Relaxed structures from a DFT study of the reaction O-H* + AlEt3 → O-AlEt2* + C2H6 (first ligand exchange) on hydroxylated monoclinic HfO2(001), with 7.6 bridging OH per nm²

They can include metastable forms, forms that only their symmetry keeps from distorting, and reference structures, such as a clean host or a free molecule. Many lattices were held, and may come from another functional. Learned potentials proposed many of the starting structures, and made any amorphous part.

A slab (1 Al, 4 C, 25 H, 32 Hf and 72 O atoms), relaxed in r2SCAN+rVV10 with the first 36 atoms held:
134
Lattice="10.179 0 0 0 10.3684 0 0 0 30" pbc="T T F"
H 3.292 1.962 6
H 8.381 1.962 6.001
H 3.289 7.146 6
H 8.379 7.145 6
O 3.831 1.323 6.473
O 8.92 1.323 6.473
O 3.829 6.508 6.472
O 8.919 6.507 6.472
H 0.565 0.193 6.641
H 5.654 0.192 6.641
H 0.564 5.377 6.64
H 5.653 5.374 6.643
O 4.339 3.886 6.775
O 9.429 3.885 6.775
O 4.34 9.069 6.774
O 9.429 9.069 6.774
O 1.188 0.791 7.1
O 6.277 0.791 7.099
O 1.187 5.975 7.099
O 6.276 5.973 7.1
Hf 2.993 4.966 7.691
Hf 8.083 4.966 7.691
Hf 2.994 10.15 7.691
Hf 8.083 10.15 7.691
Hf 5.069 2.405 7.925
Hf 10.159 2.406 7.925
Hf 5.069 7.59 7.924
Hf 10.158 7.59 7.924
O 1.733 3.438 8.218
O 6.823 3.437 8.218
O 1.733 8.621 8.218
O 6.823 8.621 8.218
O 3.591 1.225 9.029
O 8.681 1.225 9.029
O 3.591 6.409 9.028
O 8.681 6.409 9.028
O 4.033 3.887 9.306
O 9.125 3.888 9.301
O 4.034 9.071 9.307
O 9.121 9.071 9.31
O 0.81 1.645 9.833
O 5.904 1.643 9.828
O 0.812 6.831 9.828
O 5.902 6.831 9.829
Hf 2.463 2.772 10.194
Hf 7.555 2.772 10.194
Hf 2.464 7.956 10.197
Hf 7.552 7.957 10.199
Hf 4.693 5.404 10.65
Hf 9.789 5.4 10.647
Hf 4.699 0.217 10.651
Hf 9.786 0.213 10.655
O 1.3 4.266 10.932
O 6.386 4.266 10.93
O 1.299 9.444 10.938
O 6.387 9.444 10.945
O 3.128 1.327 11.594
O 8.214 1.325 11.604
O 3.124 6.511 11.596
O 8.216 6.509 11.597
O 8.71 3.833 11.846
O 3.617 3.839 11.861
O 3.622 9.022 11.869
O 8.705 9.017 11.879
O 0.357 0.892 12.524
O 5.453 0.908 12.519
O 0.352 6.08 12.527
O 5.449 6.096 12.519
Hf 2.051 4.947 12.807
Hf 7.153 4.968 12.786
Hf 2.054 10.127 12.811
Hf 7.141 10.131 12.816
Hf 4.268 2.392 13.255
Hf 9.372 2.392 13.256
Hf 4.282 7.584 13.272
Hf 9.373 7.571 13.286
O 0.859 3.491 13.595
O 5.936 3.527 13.597
O 0.857 8.685 13.616
O 5.95 8.694 13.625
O 2.707 1.278 14.156
O 7.782 1.279 14.195
O 2.7 6.465 14.164
O 7.781 6.463 14.178
O 3.161 3.944 14.421
O 8.263 3.958 14.376
O 3.168 9.132 14.429
O 8.268 9.139 14.447
O 5.008 1.749 15.225
O 10.078 1.744 15.229
O 4.99 6.94 15.257
O 10.069 6.943 15.265
Hf 6.749 2.821 15.447
Hf 1.664 2.765 15.526
Hf 1.661 7.944 15.53
Hf 6.764 7.937 15.539
Hf 3.745 0.22 15.782
Hf 8.847 0.209 15.79
Hf 3.72 5.404 15.78
Hf 8.802 5.36 15.809
O 0.481 4.417 16.281
O 5.535 4.402 16.295
O 0.467 9.593 16.31
O 5.559 9.562 16.327
O 2.383 1.291 16.687
O 2.382 6.489 16.716
O 7.49 6.504 16.736
O 7.485 1.336 16.773
H 1.093 5.019 16.755
H 6.169 4.977 16.772
H 1.087 10.197 16.775
O 7.974 3.798 16.897
H 6.143 10.105 16.887
O 2.894 3.848 16.969
O 2.894 9.042 16.978
O 7.986 9.069 17.007
H 3.386 3.228 17.516
H 3.408 8.397 17.47
H 8.49 8.413 17.496
H 4.962 2.01 17.909
H 0.374 1.839 18.001
Al 8.016 2.484 18.129
C 9.799 1.96 18.792
C 5.253 1.78 18.947
H 5.457 0.702 18.978
H 9.461 10.183 19.123
C 6.48 2.599 19.377
H 0.009 2.808 19.377
H 6.186 3.654 19.478
H 4.364 1.952 19.568
C 9.799 0.7 19.675
H 0.612 0.465 20.076
H 6.769 2.29 20.39
H 9.121 0.808 20.527

A slab (1 Al, 4 C, 25 H, 32 Hf and 72 O atoms), relaxed in r2SCAN+rVV10 with the first 36 atoms held:
134
Lattice="10.179 0 0 0 10.3684 0 0 0 30" pbc="T T F"
H 3.292 1.962 6
H 8.381 1.962 6.001
H 3.289 7.146 6
H 8.379 7.145 6
O 3.831 1.323 6.473
O 8.92 1.323 6.473
O 3.829 6.508 6.472
O 8.919 6.507 6.472
H 0.565 0.193 6.641
H 5.654 0.192 6.641
H 0.564 5.377 6.64
H 5.653 5.374 6.643
O 4.339 3.886 6.775
O 9.429 3.885 6.775
O 4.34 9.069 6.774
O 9.429 9.069 6.774
O 1.188 0.791 7.1
O 6.277 0.791 7.099
O 1.187 5.975 7.099
O 6.276 5.973 7.1
Hf 2.993 4.966 7.691
Hf 8.083 4.966 7.691
Hf 2.994 10.15 7.691
Hf 8.083 10.15 7.691
Hf 5.069 2.405 7.925
Hf 10.159 2.406 7.925
Hf 5.069 7.59 7.924
Hf 10.158 7.59 7.924
O 1.733 3.438 8.218
O 6.823 3.437 8.218
O 1.733 8.621 8.218
O 6.823 8.621 8.218
O 3.591 1.225 9.029
O 8.681 1.225 9.029
O 3.591 6.409 9.028
O 8.681 6.409 9.028
O 4.033 3.888 9.304
O 9.124 3.887 9.301
O 4.034 9.072 9.306
O 9.121 9.071 9.311
O 0.81 1.645 9.833
O 5.903 1.645 9.83
O 0.812 6.831 9.828
O 5.9 6.834 9.83
Hf 2.463 2.772 10.193
Hf 7.555 2.773 10.195
Hf 2.464 7.955 10.196
Hf 7.551 7.958 10.2
Hf 4.693 5.404 10.649
Hf 9.788 5.4 10.647
Hf 4.7 0.216 10.651
Hf 9.785 0.214 10.655
O 1.299 4.266 10.931
O 6.388 4.269 10.928
O 1.297 9.444 10.937
O 6.388 9.445 10.947
O 3.129 1.326 11.592
O 8.213 1.326 11.606
O 3.124 6.512 11.594
O 8.215 6.51 11.597
O 8.71 3.834 11.848
O 3.617 3.838 11.857
O 3.622 9.022 11.865
O 8.704 9.018 11.881
O 0.356 0.893 12.523
O 5.451 0.904 12.523
O 0.351 6.081 12.526
O 5.447 6.093 12.521
Hf 2.05 4.947 12.804
Hf 7.153 4.969 12.788
Hf 2.052 10.126 12.808
Hf 7.145 10.134 12.82
Hf 4.268 2.392 13.253
Hf 9.372 2.393 13.259
Hf 4.285 7.588 13.27
Hf 9.37 7.57 13.287
O 0.859 3.493 13.596
O 5.94 3.519 13.588
O 0.855 8.682 13.611
O 5.955 8.694 13.626
O 2.704 1.277 14.153
O 7.784 1.282 14.201
O 2.702 6.466 14.159
O 7.778 6.466 14.18
O 3.162 3.945 14.415
O 8.262 3.961 14.379
O 3.165 9.13 14.42
O 8.272 9.146 14.456
O 10.081 1.744 15.229
O 5.002 1.757 15.228
O 10.068 6.934 15.262
O 4.985 6.957 15.26
Hf 6.742 2.825 15.45
Hf 1.67 2.766 15.526
Hf 1.66 7.94 15.522
Hf 6.765 7.941 15.543
Hf 3.744 0.218 15.771
Hf 8.844 0.218 15.803
Hf 3.722 5.409 15.77
Hf 8.804 5.355 15.813
O 0.485 4.415 16.286
O 5.554 4.435 16.259
O 0.463 9.578 16.301
O 5.558 9.572 16.332
O 2.408 1.303 16.688
H 1.102 5.032 16.737
H 6.185 5.028 16.723
O 2.377 6.485 16.71
O 7.482 6.496 16.735
O 7.444 1.331 16.774
H 1.076 10.156 16.802
O 7.986 3.785 16.905
H 6.153 10.13 16.866
O 2.908 3.853 16.959
O 2.888 9.042 16.967
O 7.986 9.071 17.013
H 3.411 3.234 17.498
H 3.397 8.402 17.473
H 8.495 8.423 17.51
H 0.384 1.515 17.898
Al 8.069 2.449 18.111
H 5.006 1.869 18.374
C 9.844 1.794 18.68
H 5.04 3.607 18.694
H 0.603 3.742 19.046
C 5.258 2.628 19.133
H 9.682 0.868 19.255
C 6.731 2.54 19.556
C 0.365 2.822 19.592
H 1.306 2.444 20.005
H 4.557 2.479 19.962
H 6.877 1.629 20.157
H 6.95 3.364 20.249
H 9.908 3.103 20.439

A slab (1 Al, 4 C, 25 H, 32 Hf and 72 O atoms), relaxed in r2SCAN+rVV10 with the first 36 atoms held:
134
Lattice="10.179 0 0 0 10.3684 0 0 0 30" pbc="T T F"
H 3.292 1.962 6
H 8.381 1.962 6.001
H 3.289 7.146 6
H 8.379 7.145 6
O 3.831 1.323 6.473
O 8.92 1.323 6.473
O 3.829 6.508 6.472
O 8.919 6.507 6.472
H 0.565 0.193 6.641
H 5.654 0.192 6.641
H 0.564 5.377 6.64
H 5.653 5.374 6.643
O 4.339 3.886 6.775
O 9.429 3.885 6.775
O 4.34 9.069 6.774
O 9.429 9.069 6.774
O 1.188 0.791 7.1
O 6.277 0.791 7.099
O 1.187 5.975 7.099
O 6.276 5.973 7.1
Hf 2.993 4.966 7.691
Hf 8.083 4.966 7.691
Hf 2.994 10.15 7.691
Hf 8.083 10.15 7.691
Hf 5.069 2.405 7.925
Hf 10.159 2.406 7.925
Hf 5.069 7.59 7.924
Hf 10.158 7.59 7.924
O 1.733 3.438 8.218
O 6.823 3.437 8.218
O 1.733 8.621 8.218
O 6.823 8.621 8.218
O 3.591 1.225 9.029
O 8.681 1.225 9.029
O 3.591 6.409 9.028
O 8.681 6.409 9.028
O 4.033 3.887 9.305
O 9.125 3.888 9.3
O 4.035 9.072 9.307
O 9.12 9.071 9.311
O 0.809 1.646 9.834
O 5.904 1.644 9.829
O 0.813 6.832 9.828
O 5.901 6.832 9.829
Hf 2.463 2.772 10.194
Hf 7.556 2.773 10.194
Hf 2.464 7.956 10.196
Hf 7.551 7.958 10.199
Hf 4.693 5.404 10.649
Hf 9.789 5.4 10.646
Hf 4.7 0.217 10.652
Hf 9.785 0.214 10.655
O 1.301 4.267 10.931
O 6.386 4.266 10.928
O 1.299 9.446 10.935
O 6.388 9.444 10.949
O 3.129 1.327 11.594
O 8.213 1.325 11.607
O 3.124 6.512 11.595
O 8.216 6.509 11.596
O 8.711 3.832 11.843
O 3.617 3.839 11.861
O 3.623 9.022 11.865
O 8.704 9.018 11.881
O 0.355 0.891 12.524
O 5.453 0.907 12.523
O 0.351 6.078 12.527
O 5.449 6.096 12.518
Hf 2.051 4.947 12.806
Hf 7.153 4.969 12.784
Hf 2.053 10.126 12.808
Hf 7.144 10.133 12.822
Hf 4.267 2.392 13.256
Hf 9.373 2.393 13.258
Hf 4.286 7.586 13.27
Hf 9.371 7.571 13.285
O 0.862 3.489 13.594
O 5.934 3.527 13.595
O 0.858 8.681 13.608
O 5.954 8.695 13.628
O 2.703 1.276 14.156
O 7.784 1.283 14.202
O 2.705 6.464 14.16
O 7.779 6.467 14.177
O 3.162 3.945 14.421
O 8.262 3.962 14.368
O 3.167 9.129 14.42
O 8.273 9.147 14.456
O 10.08 1.747 15.234
O 5.003 1.754 15.23
O 4.992 6.946 15.259
O 10.071 6.938 15.257
Hf 6.745 2.826 15.447
Hf 1.669 2.766 15.529
Hf 1.662 7.938 15.519
Hf 6.767 7.939 15.545
Hf 3.743 0.217 15.771
Hf 8.842 0.219 15.806
Hf 3.726 5.405 15.778
Hf 8.807 5.357 15.804
O 0.493 4.423 16.275
O 5.546 4.411 16.293
O 0.464 9.579 16.295
O 5.555 9.568 16.332
O 2.413 1.307 16.695
H 1.107 5.046 16.721
O 2.377 6.482 16.709
O 7.491 6.498 16.734
O 7.439 1.33 16.777
H 6.178 4.994 16.765
H 1.078 10.153 16.799
O 8.004 3.783 16.881
H 6.15 10.127 16.865
O 2.906 3.854 16.97
O 2.886 9.04 16.967
O 7.986 9.072 17.014
H 3.409 3.223 17.492
H 3.39 8.404 17.481
H 8.491 8.423 17.513
H 0.255 1.441 17.899
Al 8.021 2.47 18.118
C 9.779 1.789 18.713
H 5.613 2.66 18.916
H 0.637 3.706 18.952
H 6.596 5.006 19.183
H 9.604 0.893 19.329
C 6.583 2.825 19.416
C 0.409 2.809 19.537
H 1.366 2.402 19.883
C 6.61 4.255 19.981
H 6.595 2.103 20.244
H 10.031 3.131 20.423
H 7.522 4.438 20.561
H 5.764 4.47 20.644

A slab (1 Al, 4 C, 25 H, 32 Hf and 72 O atoms), relaxed in r2SCAN+rVV10 with the first 36 atoms held:
134
Lattice="10.179 0 0 0 10.3684 0 0 0 30" pbc="T T F"
H 3.292 1.962 6
H 8.381 1.962 6.001
H 3.289 7.146 6
H 8.379 7.145 6
O 3.831 1.323 6.473
O 8.92 1.324 6.473
O 3.829 6.508 6.472
O 8.919 6.507 6.472
H 0.565 0.193 6.641
H 5.654 0.192 6.641
H 0.564 5.377 6.64
H 5.653 5.374 6.643
O 4.339 3.886 6.775
O 9.429 3.885 6.775
O 4.34 9.07 6.774
O 9.429 9.07 6.774
O 1.188 0.791 7.1
O 6.277 0.791 7.099
O 1.187 5.975 7.099
O 6.276 5.973 7.1
Hf 2.993 4.966 7.691
Hf 8.083 4.966 7.691
Hf 2.994 10.15 7.691
Hf 8.083 10.15 7.691
Hf 5.069 2.406 7.925
Hf 10.158 2.406 7.924
Hf 5.069 7.59 7.924
Hf 10.158 7.59 7.924
O 1.733 3.438 8.218
O 6.823 3.437 8.218
O 1.733 8.621 8.218
O 6.823 8.621 8.218
O 3.591 1.225 9.029
O 8.681 1.225 9.029
O 3.592 6.409 9.028
O 8.681 6.409 9.028
O 4.034 3.887 9.307
O 9.121 3.887 9.31
O 4.033 9.072 9.304
O 9.125 9.072 9.3
O 0.812 1.648 9.83
O 5.901 1.648 9.83
O 0.809 6.83 9.834
O 5.904 6.829 9.83
Hf 2.464 2.772 10.197
Hf 7.552 2.773 10.199
Hf 2.463 7.956 10.193
Hf 7.555 7.957 10.194
Hf 9.789 0.215 10.647
Hf 4.693 0.219 10.65
Hf 4.7 5.401 10.651
Hf 9.786 5.397 10.655
O 1.299 4.261 10.938
O 6.388 4.261 10.946
O 1.301 9.45 10.931
O 6.387 9.451 10.928
O 3.124 1.328 11.596
O 8.216 1.325 11.597
O 3.128 6.51 11.594
O 8.215 6.509 11.605
O 8.71 9.017 11.844
O 3.623 3.838 11.868
O 8.705 3.832 11.88
O 3.617 9.023 11.859
O 0.351 0.893 12.528
O 5.447 0.91 12.52
O 0.355 6.074 12.527
O 5.452 6.09 12.521
Hf 2.054 4.942 12.812
Hf 7.143 4.947 12.819
Hf 2.051 10.132 12.806
Hf 7.153 10.153 12.785
Hf 4.284 2.402 13.272
Hf 9.372 2.386 13.286
Hf 4.267 7.574 13.254
Hf 9.372 7.577 13.257
O 0.861 3.494 13.61
O 5.955 3.507 13.624
O 0.86 8.674 13.594
O 5.935 8.709 13.592
O 2.704 1.28 14.163
O 7.78 1.28 14.179
O 2.703 6.461 14.157
O 7.783 6.464 14.196
O 3.169 3.948 14.427
O 3.161 9.129 14.42
O 8.261 9.144 14.372
O 8.271 3.958 14.451
O 5.002 6.937 15.223
O 10.075 6.934 15.234
O 4.991 1.76 15.26
O 10.07 1.754 15.263
Hf 6.745 8.006 15.441
Hf 1.663 2.755 15.525
Hf 6.766 2.755 15.543
Hf 1.665 7.95 15.527
Hf 3.725 0.218 15.778
Hf 8.803 0.172 15.809
Hf 3.741 5.405 15.782
Hf 8.845 5.398 15.797
O 0.47 4.402 16.294
O 5.559 4.384 16.324
O 0.485 9.603 16.283
O 5.545 9.594 16.289
O 2.381 1.299 16.713
O 7.489 1.314 16.736
O 2.381 6.478 16.691
H 1.102 10.224 16.729
H 1.089 5.001 16.765
O 7.454 6.513 16.766
H 6.179 10.176 16.758
H 6.149 4.95 16.856
O 7.99 8.968 16.891
O 2.893 3.854 16.974
O 7.991 3.887 17.012
O 2.902 9.032 16.965
H 3.406 3.212 17.471
H 8.501 3.233 17.5
H 3.385 8.416 17.527
H 4.952 7.238 17.91
H 0.248 6.631 17.989
Al 8.001 7.651 18.12
C 9.745 7 18.772
C 5.244 7.02 18.95
H 5.443 5.942 18.993
H 0.623 8.906 18.991
H 9.546 6.119 19.403
C 6.475 7.841 19.369
H 6.191 8.901 19.437
H 4.359 7.202 19.572
C 0.342 8.041 19.6
H 1.266 7.635 20.026
H 6.754 7.556 20.392
H 9.918 8.415 20.436

A slab (1 Al, 4 C, 25 H, 32 Hf and 72 O atoms), relaxed in r2SCAN+rVV10 with the first 36 atoms held:
134
Lattice="10.179 0 0 0 10.3684 0 0 0 30" pbc="T T F"
H 3.292 1.962 6
H 8.381 1.962 6.001
H 3.289 7.146 6
H 8.379 7.145 6
O 3.831 1.323 6.473
O 8.92 1.324 6.473
O 3.829 6.508 6.472
O 8.919 6.507 6.472
H 0.565 0.193 6.641
H 5.654 0.192 6.641
H 0.564 5.377 6.64
H 5.653 5.374 6.643
O 4.339 3.886 6.775
O 9.429 3.885 6.775
O 4.34 9.07 6.774
O 9.429 9.07 6.774
O 1.188 0.791 7.1
O 6.277 0.791 7.099
O 1.187 5.975 7.099
O 6.276 5.973 7.1
Hf 2.993 4.966 7.691
Hf 8.083 4.966 7.691
Hf 2.994 10.15 7.691
Hf 8.083 10.15 7.691
Hf 5.069 2.406 7.925
Hf 10.158 2.406 7.924
Hf 5.069 7.59 7.924
Hf 10.158 7.59 7.924
O 1.733 3.438 8.218
O 6.823 3.437 8.218
O 1.733 8.621 8.218
O 6.823 8.621 8.218
O 3.591 1.225 9.029
O 8.681 1.225 9.029
O 3.592 6.409 9.028
O 8.681 6.409 9.028
O 4.029 3.885 9.319
O 9.127 3.89 9.304
O 4.035 9.073 9.296
O 9.122 9.069 9.307
O 0.816 1.642 9.831
O 5.901 1.652 9.827
O 0.814 6.827 9.821
O 5.896 6.835 9.839
Hf 2.46 2.773 10.208
Hf 7.554 2.775 10.19
Hf 2.465 7.956 10.187
Hf 7.555 7.953 10.199
Hf 4.699 0.218 10.644
Hf 9.79 5.406 10.649
Hf 9.784 0.214 10.652
Hf 4.695 5.398 10.659
O 1.306 4.273 10.94
O 6.393 4.27 10.926
O 1.283 9.427 10.95
O 6.396 9.456 10.924
O 3.126 1.325 11.606
O 8.215 1.33 11.592
O 3.122 6.515 11.6
O 8.224 6.509 11.596
O 3.618 9.024 11.825
O 3.613 3.838 11.908
O 8.715 3.837 11.854
O 8.712 9.02 11.874
O 0.356 0.906 12.514
O 5.444 0.89 12.518
O 0.376 6.105 12.521
O 5.44 6.071 12.532
Hf 2.054 4.949 12.821
Hf 7.144 4.949 12.8
Hf 2.059 10.142 12.799
Hf 7.143 10.126 12.804
Hf 9.362 2.395 13.243
Hf 4.274 7.601 13.234
Hf 4.288 2.363 13.302
Hf 9.38 7.58 13.289
O 0.874 3.485 13.58
O 5.948 3.497 13.584
O 5.961 8.666 13.576
O 0.833 8.747 13.676
O 2.66 1.264 14.199
O 7.8 1.276 14.156
O 2.72 6.455 14.188
O 7.79 6.465 14.156
O 3.203 9.132 14.348
O 8.264 3.945 14.407
O 8.243 9.127 14.436
O 3.175 3.924 14.528
O 5.012 1.747 15.22
O 10.088 1.727 15.244
O 4.978 6.969 15.227
O 10.082 6.923 15.253
Hf 1.621 2.741 15.512
Hf 6.764 2.738 15.494
Hf 1.695 8.031 15.529
Hf 6.748 7.963 15.525
Hf 3.824 5.42 15.733
Hf 3.685 0.17 15.84
Hf 8.801 0.201 15.796
Hf 8.799 5.413 15.774
O 5.587 4.396 16.237
O 0.466 4.387 16.262
O 5.549 9.604 16.267
O 0.341 9.524 16.404
H 1.076 5.133 16.465
O 7.474 1.301 16.716
H 6.187 4.988 16.747
O 2.299 6.384 16.732
O 7.42 6.473 16.688
H 6.154 10.208 16.746
O 2.553 1.55 16.772
O 2.756 9.1 16.83
O 7.991 3.849 16.963
O 7.928 9.032 16.996
H 1.016 9.942 16.969
O 2.974 4.126 17.305
H 8.48 3.208 17.485
H 8.486 8.399 17.459
H 3.378 3.292 17.589
H 5.005 6.565 18.002
H 9.941 6.635 17.973
Al 2.61 5.647 18.369
C 4.422 6.233 18.883
H 5.405 4.285 19.091
C 10.147 6.645 19.055
H 0.515 4.567 19.325
H 0.351 7.65 19.268
C 0.978 5.556 19.452
H 4.33 7.166 19.457
H 9.179 6.543 19.557
C 5.257 5.208 19.664
H 6.254 5.582 19.917
H 1.196 5.642 20.523
H 4.768 4.926 20.603
